First-principles data

amorphous InGaZnO4 (cooled at 3 K/ps), nearest metal to an H on metal at an O vacancy holding two H (charge 0); r2SCAN (remark: such values missed their lab check; a learned potential made the glass); mean absolute ⁶⁷Zn NQCC (C_Q) across 4 sites where that atom is Zn: 23.7 MHz; smallest absolute ⁶⁷Zn NQCC (C_Q) of 4 sites with Zn in that position: 14.0 MHz; maximum magnitude of the ⁶⁷Zn quadrupolar coupling constant C_Q over 4 sites where that atom is Zn: 40.4 MHz; site-to-site variation in the absolute ⁶⁷Zn quadrupole coupling constant C_Q (1σ, 4 zinc sites): 11.6 MHz